## a free-standing (111) film of 3 cation layers cut from polar orthorhombic (Pca21) Hf0.5Zr0.5O2, polar axis c, Hf and Zr in alternate planes, in-plane lattice relaxed, with areas as cut, bare
HSE06 on r2SCAN+rVV10 geometries results
remark: this method missed its lab check; the k-mesh can miss a band edge
bulk-referenced IP on the positive side of the polarization: 7.34 eV
ionization energy (IE) from the bulk VBM at the face with negative polarization charge: 8.62 eV

## isolated HfO2(110) slab of 5 cation layers cleaved from the bulk polar orthorhombic Pmn21 phase, +1.5% biaxially strained bare slab, indexed to a 3.4 × 5.1 × 3.8 Å cell
r2SCAN+rVV10 results
remark: not checked against measurements; the k-mesh can miss a band edge
ionisation energy (mean of both faces): 7.13 eV
electron affinity averaged over both surfaces: 3.08 eV
calculated bandgap energy (counting any surface states): 4.05 eV

## a free-standing (001) film of 4 cation layers cut from tetragonal (P42/nmc) ZrO2, indexed on a 3.6 × 3.6 × 5.2 Å cell, with 2 H2O taken up on each face per 26 Å² cell
HSE06 on r2SCAN+rVV10 geometries results
remark: not checked against measurements; the film left that phase as it relaxed, and what it became depends on the search; sensitive to the arrangement of H; the k-mesh can miss a band edge
ionisation energy (mean of both faces): 6.65 eV
electron affinity averaged over both surfaces: 0.93 eV
calculated bandgap energy (counting any surface states): 5.72 eV